ScSbS3 (P21/m, No. 11) | PET-OMat-S+D3(BJ) (machine-learned potential) | formation energy per atom: -1.19 eV per atom
Cu2SiS3 (Cmc21, No. 36) | N12 (remark: doubtful: it includes the strain energy of another functional's geometry) | formation energy per atom: -0.43 eV per atom
Pt2Cu (Pnma, No. 62) | PBEsol | formation energy per atom: -0.10 eV per atom
AlB4N4P (Cm, No. 8) | TM (remark: doubtful: it includes the strain energy of another functional's geometry) | formation energy per atom: -0.76 eV per atom
ErPd2Si2 (I4/mmm) | PBEsol | formation energy per atom: -0.97 eV per atom
Sr3Mg2Al4 (C2/m, No. 12) | r2SCAN (remark: doubtful: it includes the strain energy of another functional's geometry) | formation energy per atom: -0.16 eV per atom
TiNb2Si2 (P4/mbm, No. 127) | r2SCAN | formation energy per atom: -0.82 eV per atom
CaPb2Br6 (C2/m, No. 12), two-dimensional crystal, 1-layer | rVV10 | formation energy per atom: -1.49 eV per atom